Within MGGAC, Ca2Sr5 (space group C2/m, monoclinic) is found to have an electronic DOS in a window of about ±0.2 eV centered on the Fermi energy of 1.012 states/eV per atom. Within GAM, Al2NiFeIr2Zr2 (space group P-4m2, tetragonal) (remark: doubtful) is found to have a V/N of 15 A^3/atom. Within PET-MAD-S 1.6 (machine-learned potential), Li2RaSiS4 (space group I-42m) is found to have a C44 of 11.40 GPa, a VRH Poisson's ratio of 0.342, a polycrystalline P-wave velocity of 4.313 km/s, an aggregate shear-wave velocity VS of 2.114 km/s and a Debye temperature (elastic) of 247.2 K. A neutral Ni-on-Ga antisite in Fe3Ni4Ga (space group I4/mmm) (32-atom cell) was studied in DFT (r2SCAN), where its average outward movement of the atoms coordinating the defect site equals -0.034 Å and its largest displacement of a host atom equals 0.078 Å. Ta2Hf2Mo3ZrC4N4 (space group C2/m, monoclinic) was studied in hybrid DFT (HSE06) (remark: doubtful: it includes the strain energy of another functional's geometry), where its E_form equals -0.8 eV/atom. Al substituting for Ge in Hf3Ge (space group P1, triclinic) (site fraction 1/8) was studied in DFT (r2SCAN), where its lattice constant a equals 5.448 Å, its unit-cell edge length b equals 8.197 Å, its unit cell dimension c equals 8.218 Å, its mean dopant-site bond length (CN = 9) equals 2.851 Å and its ΔV/V (per-atom volumes) equals 0.448 %. Within r2SCAN+rVV10, Te substituting for Mg in B1 MgSe (site fraction 1/27) is found to have a calculated HOMO-LUMO gap of 0.902 eV. A (100)-oriented surface of AlAg2Co3 (space group C2/m, monoclinic) (thickness t = 4.1 Å) was studied in DFT (r2SCAN) (remark: doubtful: it includes the strain energy of another functional's geometry), where its surface formation energy equals 1.6 J/m2. Ru5Ta2W (space group Fmm2, orthorhombic) was studied in DFT (PBEsol), where its electronic DOS in a window of about ±0.4 eV centered on the Fermi energy equals 0.884 states/eV per atom, its modulus of rigidity (Hill average) equals 68.71 GPa, its E_Hill equals 191.1 GPa, its ω_max(Γ) of the simulation cell equals 249.1 cm⁻¹, its VRH Poisson's ratio equals 0.391 and its polycrystalline P-wave velocity equals 5.081 km/s. GaZn2Sc (space group P4/mmm, tetragonal) was studied in DFT (r2SCAN), where its electronic DOS in a window of about ±0.4 eV centered on the Fermi energy equals 0.508 states/eV per atom. The (11-20) surface of PbHfO3 (space group R-3) (5.6 Å film) was studied in DFT (PBEsol), where its ionisation energy equals 5.5 eV. Al substituting for Zn in Zn3N2 (space group Ia-3) (1 in 24) was studied in r2SCAN+D4 (remark: doubtful: it includes the strain energy of another functional's geometry), where its ΔE_sub equals -1.7 eV.